[PBEsol] perovskite SrTiO3:Bi,Sc (2 Bi_Sr + 2 Sc_Ti per 8 f.u.), single SQS, unstressed, space group Cc (No. 9), a ≤ b ≤ c (pseudocubic), single-domain, T = 0 K, strain held fixed (remark: the same calculation in r2SCAN+rVV10 missed its lab check; seems to include a switch that may be irreversible; the cell is polar, so this may be a frozen ferroelectric's response; omits the quantum motion that keeps real SrTiO3 non-polar): effective dielectric constant along the a axis over a ±1 MV/cm field range = 299, ΔP_a at E = 1 MV/cm (stiffer polarity) = 6.26 μC/cm², ESD at 1 MV/cm along a (stiffer bias polarity) = 2.98 J/cm³, a-axis polarisation induced by a field of 1 MV/cm in the more polarisable sense = 46.54 μC/cm², dielectric energy density under 1 MV/cm applied in the more polarizable sense along a = 3.97 J/cm³